Computed values

Within r²SCAN+rVV10 and r²SCAN, PtP2S6 in C2 is found to have a main Raman peak position of 313 cm⁻¹, a percent area of the most intense Raman band of 27, a Raman scattering efficiency S of the strongest mode of 9000 ×10⁻⁹ per cm per sr, a Raman scattering efficiency dS/dΩ summed over all modes of 33000 ×10⁻⁹ per cm per sr and an average high-frequency dielectric constant ε∞ of 8.42.

Within DFT-r2SCAN, RhTaO4 in I41md is found to have a main Raman peak position of 808 cm⁻¹, a percent area of the most intense Raman band of 34, a Raman scattering efficiency S of the strongest mode of 1900 ×10⁻⁹ per cm per sr, a Raman scattering efficiency dS/dΩ summed over all modes of 5700 ×10⁻⁹ per cm per sr and an average high-frequency dielectric constant ε∞ of 7.58.

Within DFT-r2SCAN, LiVO2(TeO3) in P212121 is found to have a main Raman peak position of 775 cm⁻¹, a percent area of the most intense Raman band of 13, a Raman scattering efficiency S of the strongest mode of 680 ×10⁻⁹ per cm per sr, a Raman scattering efficiency dS/dΩ summed over all modes of 5200 ×10⁻⁹ per cm per sr and an average high-frequency dielectric constant ε∞ of 4.39.

calcium gallogermanate (Ca3Ga2Ge4O14) in C2, no. 5 was studied in DFT-r2SCAN, where its main Raman peak position equals 799 cm⁻¹, its percent area of the most intense Raman band equals 22, its Raman scattering efficiency S of the strongest mode equals 62 ×10⁻⁹ per cm per sr, its Raman scattering efficiency dS/dΩ summed over all modes equals 280 ×10⁻⁹ per cm per sr and its average high-frequency dielectric constant ε∞ equals 3.32.

AgRhGeS4 in Imma was studied in DFT-r2SCAN, where its main Raman peak position equals 410 cm⁻¹, its percent area of the most intense Raman band equals 51, its Raman scattering efficiency S of the strongest mode equals 9100 ×10⁻⁹ per cm per sr, its Raman scattering efficiency dS/dΩ summed over all modes equals 18000 ×10⁻⁹ per cm per sr and its average high-frequency dielectric constant ε∞ equals 11.03.

double perovskite Ca2MgTeO6 was studied in DFT-r2SCAN, where its main Raman peak position equals 741 cm⁻¹, its percent area of the most intense Raman band equals 66, its Raman scattering efficiency S of the strongest mode equals 250 ×10⁻⁹ per cm per sr, its Raman scattering efficiency dS/dΩ summed over all modes equals 370 ×10⁻⁹ per cm per sr and its average high-frequency dielectric constant ε∞ equals 3.45.

Within DFT-r2SCAN, Na4MgSi2Se6 in C2 is found to have a main Raman peak position of 211 cm⁻¹, a percent area of the most intense Raman band of 54, a Raman scattering efficiency S of the strongest mode of 650 ×10⁻⁹ per cm per sr, a Raman scattering efficiency dS/dΩ summed over all modes of 1200 ×10⁻⁹ per cm per sr and an average high-frequency dielectric constant ε∞ of 4.70.

Ca5Ga6O14 (calcium gallium oxide) in Cmc21, no. 36 was studied in DFT-r2SCAN, where its main Raman peak position equals 676 cm⁻¹, its percent area of the most intense Raman band equals 17, its Raman scattering efficiency S of the strongest mode equals 34 ×10⁻⁹ per cm per sr, its Raman scattering efficiency dS/dΩ summed over all modes equals 200 ×10⁻⁹ per cm per sr and its average high-frequency dielectric constant ε∞ equals 3.23.

Sr5(BO3)3Cl in C2221, no. 20 was studied in DFT-r2SCAN, where its main Raman peak position equals 920 cm⁻¹, its percent area of the most intense Raman band equals 18, its Raman scattering efficiency S of the strongest mode equals 15 ×10⁻⁹ per cm per sr, its Raman scattering efficiency dS/dΩ summed over all modes equals 81 ×10⁻⁹ per cm per sr and its average high-frequency dielectric constant ε∞ equals 2.93.

RbBe2B2O4(BO3) in Pmn21, no. 31 was studied in DFT-r2SCAN, where its main Raman peak position equals 389 cm⁻¹, its percent area of the most intense Raman band equals 8, its Raman scattering efficiency S of the strongest mode equals 3.7 ×10⁻⁹ per cm per sr, its Raman scattering efficiency dS/dΩ summed over all modes equals 45 ×10⁻⁹ per cm per sr and its average high-frequency dielectric constant ε∞ equals 2.42.

Within r²SCAN+rVV10 and r²SCAN, ordered Cd0.5Zn0.5Se in R3m, no. 160 is found to have a main Raman peak position of 150 cm⁻¹, a percent area of the most intense Raman band of 70, a Raman scattering efficiency S of the strongest mode of 200 ×10⁻⁹ per cm per sr, a Raman scattering efficiency dS/dΩ summed over all modes of 290 ×10⁻⁹ per cm per sr and an average high-frequency dielectric constant ε∞ of 6.54.

Within r²SCAN+rVV10 and r²SCAN, germanium difluoride (GeF2) in P212121, no. 19 is found to have a main Raman peak position of 462 cm⁻¹, a percent area of the most intense Raman band of 28, a Raman scattering efficiency S of the strongest mode of 90 ×10⁻⁹ per cm per sr, a Raman scattering efficiency dS/dΩ summed over all modes of 320 ×10⁻⁹ per cm per sr and an average high-frequency dielectric constant ε∞ of 3.04.